Computed values

Compound, Case, Theory, Remark, Activation barrier (from the adsorbed state) [eV]
Ru(0001) (clean surface), "reaction Hf(NEtMe)4 → C12H31HfN4* + H* (by C-H scission; Hf(NEtMe)4 = tetrakis(ethylmethylamido)hafnium) at a full inhibitor layer of pyridine (bound by pyridine → pyridine*; 2.5 per nm²), surface cell area 1.57 nm²", rev-vdW-DF2//r²SCAN+rVV10, "not checked against measurements; the inhibitors move aside, over an unknown barrier", 1.16